barium diselenite (BaSe2O5) (space group P2_1/c), (010)-oriented surface, top layer O, then Ba, from the bulk band edges; DFT (r2SCAN); VBM depth below vacuum: 6.31 eV
La3AgSiS7(11-20) surface (space group P6_3), top layer La, then S, La and 2 S, from the bulk band edges; hybrid DFT (HSE06); VBM depth below vacuum: 4.78 eV
CoC4N2H4Cl2(021) surface (space group Cmmm), top layer 2 H, then C2Cl, from the bulk band edges; hybrid DFT (HSE06); VBM depth below vacuum: 7.05 eV
Sr3IrO6 (space group R-3), (11-20) surface, ending in O (out of SrO2) over 2 Sr, from the bulk band edges; DFT (r2SCAN); VBM depth below vacuum: 3.71 eV
Al(OH)2I·2H2O(100) surface (space group C2/c), top layer a half layer of H, then H, from the bulk band edges; r2SCAN+rVV10; VBM depth below vacuum: 5.89 eV
Cu2Al2TeSe3 (space group C2), (20-1) surface, ending in Cu over Se, from the bulk band edges; DFT (r2SCAN); VBM depth below vacuum: 5.13 eV
Ca4PdO6(01-12) surface (space group R-3c), top layer a half layer of Ca, then O, from the bulk band edges; hybrid DFT (HSE06); VBM depth below vacuum: 4.34 eV
Ba3Ga3N5(001) surface (space group C2/c), top layer a half layer of Ba, then N, from the bulk band edges; hybrid DFT (HSE06); VBM depth below vacuum: 2.50 eV
CuSnIrS4 (space group Imma), (100) surface, ending in half a plane of Sn over S, from the bulk band edges; DFT (r2SCAN); VBM depth below vacuum: 5.23 eV
quadruple perovskite CaCu3Mn4O12 (space group Im-3), (100) surface, ending in CaCu3O4 over 2 O, from the bulk band edges; DFT (r2SCAN); VBM depth below vacuum: 4.33 eV
zinc metasilicate ilmenite(0001) surface, top layer Zn, then 3 O, from the bulk band edges; hybrid DFT (HSE06); VBM depth below vacuum: 6.89 eV
BaSnS2(100) surface (space group P2_1/c), top layer S, then Sn and S, from the bulk band edges; hybrid DFT (HSE06); VBM depth below vacuum: 6.31 eV